First-principles data

## 10-cation-layer free-standing (110) slab of NaCl-type MgO (Fm-3m), (2×2) cell, 5 HF(ads)/50 Å² on each side
one-shot HSE06 on r2SCAN+rVV10 orbitals and geometries results
remark: not checked against measurements; some molecules are loosely bound and turn easily; sensitive to the arrangement of H; the k-mesh can miss a band edge
VBM depth below the mean vacuum level of the two faces: 8.64 eV
electron affinity E<sub>vac</sub> − E<sub>C</sub> (avg. of both sides): 1.89 eV
theoretical band-gap energy (counting any surface states): 6.74 eV

## amorphous GeO2, reaction Ge-O + HF → Ge-F + H-O of one molecule with one Ge-O bond, at one 1.76 Å bond picked for a low transition state, with the attacked Ge bonded to 4 O, and the leaving O to 2 Ge at an angle of 110° to the bond, with the molecule beside it, before it reacts
r2SCAN+rVV10 results
remark: a learned potential made the glass; other bonds change too
Bader atomic charge Q of the attacked germanium centre: 2.48 e
QTAIM charge of the leaving O atom: -1.26 e
Bader charge of the fluorine from the molecule: -0.77 e
q<sub>Bader</sub>(transferred H): 0.76 e